| Compound | Space group | Case | Functional | Remark | Result |
|---|---|---|---|---|---|
| amorphous SiO$_{2}$ with a methylated surface, used as a model of SiOCH, having 2.8 Si-CH$_{3}$ and 1.4 OH per square nanometer | - | reaction O-H* + AsH3 → O-AsH2* + H2, 1.45 nm² cell, gas at 10 Pa | transition-state theory on r²SCAN+rVV10 | not checked against measurements; one patch of a glass that a learned potential made; the slab may have a lower form | log10 of the prefactor of desorption of the gaseous product in s⁻¹ (250 °C) 12.2; log10 of the rate constant of desorption of the gaseous product in s⁻¹ (250 °C) 12.6 |
| zinc-blende Si$_{0.5}$Ge$_{0.5}$ | - | V$_{Si}$–B$_{Ge}$ center, an ordered alloy, charge -1, spin 1, about C3v symmetry, nucleus: Si with 4 Ge at 2.40 to 2.42 Å, 2.42 Å from the atom with the most spin, mean of 3 alike | DD-PBE0 on HSE06 geometries | the ground state is unsure | net spin on the atom (in its Voronoi cell) 0.030 electrons |
| clean (0001) surface of ruthenium | - | Cl atom (in Cl3OW; bonded to W) of reacted WOCl4 (split into Cl3OW (on Ru) and Cl (on Ru)), coverage 0.99 per nm² | RPBE ΔSCF on r²SCAN+rVV10 geometries | its lab check passed, but had no case like this; other products may be lower | core-level Cl 2p3/2 binding energy (from the Fermi level, calibrated to one measured line) 198.51 eV |
| Y_Hf–V_O pair at the 180° domain wall lying in the (110) plane of the polar o-phase (Pca2₁) of HfO$_{2}$ | - | with the tetragonal pattern reversed and the polar layers in register, charge +1, defect at (0, 0, 0) and (0.25, -0.25, 0.25) of the non-polar parent's cell, 3-fold O site, one defect per 73 Å² of wall, wall moving with oxygen crossing the cation plane | HSE06 on r²SCAN+rVV10 geometries | not checked against measurements; depends on the cell's width; an upper bound; uncorrected for its images' field, which can attract the wall | barrier for the wall to step through the defect (easier direction) 0.204 eV; barrier for the wall to step through the defect (harder direction) 1.306 eV; highest overall climb for the wall to pass the defect (easier direction) 1.478 eV; highest overall climb for the wall to pass the defect (harder direction) 1.479 eV |
| Ti | P63/mmc | randomly placed interstitial C atoms, 6.2 per 100 lattice sites | PBEsol | - | density of states at the Fermi level 0.83 states/(eV atom) |
| gaseous CF3CH=CF2 | - | name: 1,1,3,3,3-pentafluoropropene | ωB97X-D3(BJ) | - | zero-point energy 1.162 eV |
| gas-phase dissociation VCl3(NHMe) → VCl3 + NHMe | - | - | ωB97M-V//ωB97X-D3(BJ) | not checked against measurements | bond dissociation energy at 0 K 2.66 eV |
| amorphous gallium-zinc oxide (5:1 Ga:Zn) | - | O atom (bonded to 3 Ga; 3.80 Å from the defect) at interstitial H (charge -1; as H on metal; nearest metals Ga at 1.7 Å, Ga at 2.0 Å, Ga at 2.2 Å, Ga at 2.7 Å and Ga at 2.9 Å) | HSE06 on r²SCAN geometries | such values missed their lab check; a learned potential made the glass; usually not the lowest form at this charge | quadrupole coupling C_Q of ¹⁷O 5.88 MHz |
| the aqueous cleavage of the Si-N bond of Si(NH2)3-NH2 (a cluster model of silicon nitride) by HF with acetic acid | - | 3 further explicit waters, etchant at 1 mol/L, its parts already together, associative path | ωB97M-V/C-PCM//B3LYP-D4 | this method missed its lab check; the change with temperature is unreliable; ωB97M-V's Si-N barriers are far below those from measured etch rates | log10 of the Eyring rate per bond in s⁻¹ (80 °C, 1 mol/L of preassociated etchant) 6.4 |
| a-In–Ga–Zn–O with cation ratio In:Ga:Zn = 2:1:1 | - | O atom (neighbours Ga at 1.88 Å (which has 4 O), Ga at 2.02 Å (5 O), In at 2.15 Å (6 O), In at 2.40 Å (6 O); 2.6 Å from the defect) at an O vacancy (charge +2; the missing O was bonded to 2 Ga and 1 Zn; nearest metals Zn at 2.0 Å, Ga at 2.2 Å, Ga at 2.3 Å, Ga at 2.5 Å and Ga at 3.3 Å) | LAK on r²SCAN geometries | such values missed their lab check; a learned potential made the glass; the sign means little, as η is near 1 | quadrupole coupling C_Q of ¹⁷O -2.63 MHz; field-gradient asymmetry η 0.93 |
| clean (110) surface of molybdenum | - | O atom (bonded to C, and to 2 Mo of the surface; one of 2 alike) of intact adsorbed CoCp(CO)2, coverage 0.89 per nm² | r²SCAN+rVV10 | - | bond length O-C 1.34 Å; shortest bond length O-Mo (to the surface) 2.18 Å; longest bond length O-Mo (to the surface) 2.30 Å; height above the adsorbate-free surface's top heavy atom 1.8 Å |
| gas-phase dissociation Ir(MeCp)(C4H6)⁺ → Ir(C4H6)⁺ + MeCp | - | ligand: butadiene | ωB97M-V//ωB97X-D3(BJ) | not checked against measurements | dissociation energy at 0 K 5.01 eV |
| a-In–Ga–Zn–O with cation ratio In:Ga:Zn = 2:2:1 | - | In atom (bonded to 5 O; 3.58 Å from the defect) at interstitial H (charge -1; as a hydroxyl; nearest metals In at 2.5 Å, Zn at 2.5 Å, In at 2.9 Å, Zn at 3.0 Å and In at 3.2 Å) | r²SCAN | not checked against measurements; a learned potential made the glass; metals trap two of the electrons, and in HSE06 such forms are almost never as stable as charge +1; includes a lasting rearrangement of the glass; without the cell's charged background, about 0.2 eV higher per unit of positive charge; with the core hole its sign may differ | initial-state In 1s binding-energy shift (relative to its element's mean in the defect-free film) -0.39 eV; initial-state In 1s binding-energy shift (relative to the same atom without the defect) -0.18 eV |
| pristine (100) surface of TiN | - | reaction Ru(EtCp)2 → C14H17Ru* + H* (by C-H scission, on the surface's metal atoms; Ru(EtCp)2 = bis(ethylcyclopentadienyl)ruthenium) at a full inhibitor layer of N,N-dimethylaniline (bound by PhNMe2 → C8H10N* + ½ H2; 2.2 per nm²), 1.78 nm² cell, gas at 10 Pa | transition-state theory on r²SCAN+rVV10 | not checked against measurements; a higher saddle may lie on the way; assumes that the H is carried off; its electronic state is in doubt; with estimated vibrations | log10 of the net rate per site in s⁻¹, ignoring competing reactions (150 °C) -26.8; log10 of the net rate per site in s⁻¹, ignoring competing reactions (250 °C) -21.9; log10 of the net rate per site in s⁻¹, ignoring competing reactions (350 °C) -18.5 |
| fluorinated α-phase Al$_{2}$O$_{3}$(0001) with 15.3 F per square nanometre | - | reaction Al(OH)* + F* + H2O(g) → Al(OH)2* + HF(g) at a top Al atom (originally bonded to 3 O and 3 F), 1.37 nm² cell | HSE06-D3(BJ)//r²SCAN+rVV10 | not checked against measurements | reaction energy of the ligand's uptake 0.24 eV |
| wurtzite GaN containing 33.3 at.% lanthanum relative to total cations | - | (0001) film at -1% biaxial strain, one quasi-random Ga32La16N48 cell | r²SCAN+rVV10 | not checked against measurements | longitudinal sound speed along c at open circuit 5.94 km/s |